{"formula": "cubic yttrium oxide", "sg": "Ia-3", "case": "N_O–Vac_O center, charge 0, spin 1/2, about C1 symmetry, nucleus: Y with 5 O at 2.22 to 2.30 Å, with the most spin", "xc": "PBEsol on HSE06 geometries", "remark": "hardly checked against measurements for such a metal; the orbital term is left out, and may be large; the isotropic part lacks core polarization", "⁸⁹Y Fermi contact coupling a_iso [MHz]": -72.8, "Y-89 axial HFCC b (A∥ = a_iso + 2b) [MHz]": -6.21}